{"compound": "Pt2RhAl", "space_group": "P4/mmm", "method": "optPBE-vdW", "lowest zone-centre optic mode frequency (negative when imaginary) [cm⁻¹]": 84.60}
{"compound": "Ga2Al2P3Sb", "space_group": "P3m1", "method": "DFT (PBEsol)", "lowest zone-centre optic mode frequency (negative when imaginary) [cm⁻¹]": 44.48, "lattice thermal conductivity (κxx + κyy + κzz)/3 at 300 K [W/m·K]": 21.68, "κph(300 K) perpendicular to the c axis [W/m·K]": 27.20, "lattice thermal conductivity parallel to c (300 K) [W/m·K]": 10.65, "mean κ_lat of the monoisotopic crystal at T = 300 K [W/m·K]": 22.04}
{"compound": "HfSSe", "space_group": "#156", "system": "under 2 GPa pressure", "method": "r2SCAN+D3(BJ)", "lowest zone-centre optic mode frequency (negative when imaginary) [cm⁻¹]": 19.52}
{"compound": "KAgH3", "space_group": "#139", "method": "hybrid DFT (HSE06)", "lowest zone-centre optic mode frequency (negative when imaginary) [cm⁻¹]": 59.05}
{"compound": "CdInGaSe2Te2", "space_group": "C2", "system": "-2.4% uniaxial strain along [001]", "method": "DFT (PBEsol)", "lowest zone-centre optic mode frequency (negative when imaginary) [cm⁻¹]": 47.60}
{"compound": "SrCu3O4", "space_group": "Cmmm", "system": "-1.5% uniaxial strain along [010]", "method": "MACE-MPA-0 (machine-learned potential)", "lowest zone-centre optic mode frequency (negative when imaginary) [cm⁻¹]": 84.35}
{"compound": "NbN2F4", "space_group": "#2", "method": "rVV10", "lowest zone-centre optic mode frequency (negative when imaginary) [cm⁻¹]": 26.46}
{"compound": "Rb4BeAs2", "space_group": "#166", "method": "DFT (r2SCAN)", "lowest zone-centre optic mode frequency (negative when imaginary) [cm⁻¹]": 33.95}